- glassy In2O3, 72 In atoms, sample 2, generated by quenching, no defect introduced: HSE06 on r2SCAN geometries (remark: such values missed their lab check, which had only other elements; a learned potential made the glass) mean size of the quadrupole coupling C_Q of ¹¹⁵In (over all) 210 MHz, mean size of the quadrupole coupling C_Q of ¹¹⁵In (over the 41 bonded to 5 O) 221 MHz, mean size of the quadrupole coupling C_Q of ¹¹⁵In (over the 28 bonded to 6 O) 194 MHz
- amorphous In-Ga-Zn-O (In:Ga:Zn = 3:1:2), 36 In atoms, sample 5, generated by quenching, no defect introduced: r2SCAN with semicore states (remark: such values missed their lab check, which had only other elements; a learned potential made the glass) mean size of the quadrupole coupling C_Q of ¹¹⁵In (over all) 213 MHz, mean size of the quadrupole coupling C_Q of ¹¹⁵In (over the 4 bonded to 4 O) 263 MHz, mean size of the quadrupole coupling C_Q of ¹¹⁵In (over the 20 bonded to 5 O) 213 MHz, mean size of the quadrupole coupling C_Q of ¹¹⁵In (over the 12 bonded to 6 O) 197 MHz